Calculated properties

According to GGA-PBEsol, Sc$_{6}$IrCo$_{5}$ (Cmmm) (+4.5% uniaxial strain along [001]) has a net spin moment of 0.02 μB/atom.